gaseous PtBrF5 by PBE0-D3(BJ)//ωB97X-D3(BJ) (remark: the singlet is spin-contaminated, so the true gap may be twice this; strong spin-orbit coupling is left out) => relative energy of the singlet (triplet taken as zero) 6.2 kJ mol⁻¹
aqueous silicon–hydrogen bond oxidation in the Si(SiH3)3–H cluster model of Si with peracetic acid as the oxidizing agent, one-step oxidation pathway at c_etchant = 1 M, model with 3 additional explicit H₂O by r²SCAN-D4/SMD//B3LYP-D4 (remark: this method missed its lab check; the change with temperature is unreliable; another saddle is lower in this method) => log10 k (Eyring, per bond, k in s⁻¹, 80 °C, 1 M etchant) -2.7
aminated monoclinic HfO2(001), with 3.8 bridging NH2 and 3.8 bridging OH per nm², then modified (NH2 replaced by Cl: 3.8 per nm²), recoil ejection of HfCl from the surface, one trajectory at a recoil energy of 14.53 eV, collective outward-normal kick to HfCl including bridging ligands, 5 Hf-O and 1 Cl-Hf surface bonds, Hf 2.26 Å below the highest atom, 1.06 nm² cell, 0 K, departing species defined as the kicked atoms and any ligands hanging on them, excluding any that split off by r²SCAN molecular dynamics (remark: may be off, as the trajectory didn't conserve energy well) => F_restore on the departing fragment, t = 173.23 fs 0.73 eV/Å, F_restore on the departing fragment, t = 228.42 fs -0.89 eV/Å, F_restore on the departing fragment, t = 277.06 fs 0.06 eV/Å, F_restore on the departing fragment, t = 323.53 fs 0.01 eV/Å
Mo(NH3)I2* → Mo(NH3)I* + I* on the Mo/N-terminated β-Mo2N(001) surface by rev-vdW-DF2 (remark: this method puts whole depositions too far uphill) => ΔrE for separately adsorbed species -0.28 eV
indium zinc oxide (amorphous, 2 In per 1 Zn), Zn atom (bonded to 4 O at 1.97 to 2.01 Å), defect-free, melt-quenched sample 6 by LAK on r²SCAN geometries (remark: such values missed their lab check; a learned potential made the glass) => ⁶⁷Zn quadrupolar coupling constant C_Q -16.0 MHz
RhCl(CO)2 on NH-precovered Rh(211) (7.5 NH/nm²), supercell area of 1.07 nm² by optB88-vdW//rev-vdW-DF2 (remark: the same calculation in rev-vdW-DF2 missed its lab check on clean surfaces; the layer rearranges into a higher form than its reference, and a lower one may exist; an adsorbed state may be short-lived; it may split as it lands) => adsorption energy penalty vs. the clean surface (positive = weaker binding) 1.18 eV
c-In2O3, N_O-Zn_In associate, charge +3, spin 1/2, on the In site with 6 O at a mean 2.19 Å, about C1 symmetry, nucleus: In with 6 O at 2.11 to 2.29 Å, 3.1 Å from the atom with the most spin by PBEsol on HSE06 geometries (remark: the isotropic part lacks core polarization) => indium-115 isotropic HFC constant 125 MHz, b(¹¹⁵In) (A∥ = a + 2b) 7.15 MHz
Ti/W(110) (single adatom, 3% biaxial tensile strain) by r²SCAN+rVV10 => nearest-neighbour distance to W at the preferred adsorption site 2.56 angstrom, height h at the preferred adsorption site, above the top atom of the clean surface 1.95 angstrom, Bader charge at the most stable site 0.81 e, magnitude of the adatom's Hirshfeld magnetic moment (spin only) at the lowest-energy site 1.20 μB